Computed values

Compound, Space group, Case, Method, Result
β-Si3N4, P6_3/m, "Al_Si, 1 in 12", PBE0, calculated HOMO-LUMO gap 0.000 eV
As2 Se3, C2/m, "sheet, 1 layer", HSE03, electron affinity χ 4.33 eV